Simulation summary

La3PdZn2 [P4/mmm, no. 123]
functional: r²SCAN
5d-projected electron count per La site in the occupied bands: 2.4
EF-referenced center of mass of the occupied La 5d partial DOS: -1.74 eV
4f-projected electron count per La site in the occupied bands: 0.2
EF-referenced center of mass of the occupied La 4f partial DOS: -1.31 eV
4d-projected electron count per Pd site in the occupied bands: 9.2
EF-referenced center of mass of the occupied Pd 4d partial DOS: -3.17 eV

Tl4Y3PuSe8 [R-3m, no. 166]
functional: r2SCAN+rVV10
6s-projected electron count per Tl site in the occupied bands: 1.9
VBM-referenced center of mass of the occupied Tl 6s partial DOS: -4.80 eV
6p-projected electron count per Tl site in the occupied bands: 0.9
4d-projected electron count per Y site in the occupied bands: 1.7
6d-projected electron count per Pu site in the occupied bands: 2.1
5f-projected electron count per Pu site in the occupied bands: 5.3

C12H13NO5 [P2_1, no. 4]
functional: r2SCAN+rVV10
2p-projected electron count per C site in the occupied bands: 2.6
VBM-referenced center of mass of the occupied C 2p partial DOS: -5.25 eV
1s-projected electron count per H site in the occupied bands: 0.7
VBM-referenced center of mass of the occupied H 1s partial DOS: -5.52 eV
2p-projected electron count per O site in the occupied bands: 4.5
VBM-referenced center of mass of the occupied O 2p partial DOS: -3.58 eV

SrCaSe2 [R-3m]
functional: r2SCAN+rVV10
4p-projected electron count per Se site in the occupied bands: 5.5
VBM-referenced center of mass of the occupied Se 4p partial DOS: -1.37 eV

C13H11CuN3O6 [P-1]
functional: r2SCAN+rVV10
2p-projected electron count per N site in the occupied bands: 3.4
VBM-referenced center of mass of the occupied N 2p partial DOS: -4.93 eV
1s-projected electron count per H site in the occupied bands: 0.6
VBM-referenced center of mass of the occupied H 1s partial DOS: -6.39 eV

V6Mo5Cr [Cmmm, no. 65]
functional: r²SCAN
3d-projected electron count per V site in the occupied bands: 3.9
EF-referenced center of mass of the occupied V 3d partial DOS: -1.67 eV
4d-projected electron count per Mo site in the occupied bands: 5.4
EF-referenced center of mass of the occupied Mo 4d partial DOS: -2.21 eV
3d-projected electron count per Cr site in the occupied bands: 5.1
EF-referenced center of mass of the occupied Cr 3d partial DOS: -1.79 eV

Fr3PoF8 [I-42m, no. 121]
functional: r²SCAN
6p-projected electron count per Po site in the occupied bands: 1.2
EF-referenced center of mass of the occupied Po 6p partial DOS: -5.00 eV
2p-projected electron count per F site in the occupied bands: 5.7
EF-referenced center of mass of the occupied F 2p partial DOS: -2.54 eV

Ti2CrAu [P4/mmm, no. 123]
functional: r²SCAN
3d-projected electron count per Ti site in the occupied bands: 2.9
EF-referenced center of mass of the occupied Ti 3d partial DOS: -1.73 eV
3d-projected electron count per Cr site in the occupied bands: 5.3
EF-referenced center of mass of the occupied Cr 3d partial DOS: -1.54 eV
5d-projected electron count per Au site in the occupied bands: 9.5
EF-referenced center of mass of the occupied Au 5d partial DOS: -5.55 eV

Pd6Sn2P [P-62m, no. 189]
functional: r²SCAN
3p-projected electron count per P site in the occupied bands: 3.5
EF-referenced center of mass of the occupied P 3p partial DOS: -5.75 eV

NiRhRuO6 [P-31c, no. 163]
functional: r2SCAN+U
2p-projected electron count per O site in the occupied bands: 4.8
VBM-referenced center of mass of the occupied O 2p partial DOS: -3.61 eV

SrAuZn2Sn [I4mm, no. 107]
functional: r²SCAN
5d-projected electron count per Au site in the occupied bands: 9.8
EF-referenced center of mass of the occupied Au 5d partial DOS: -4.82 eV
3d-projected electron count per Zn site in the occupied bands: 10
EF-referenced center of mass of the occupied Zn 3d partial DOS: -7.43 eV
5s-projected electron count per Sn site in the occupied bands: 1.7
EF-referenced center of mass of the occupied Sn 5s partial DOS: -7.45 eV

NaInOSe [Pmc21]
functional: r²SCAN
4p-projected electron count per Se site in the occupied bands: 4.7
VBM-referenced center of mass of the occupied Se 4p partial DOS: -1.06 eV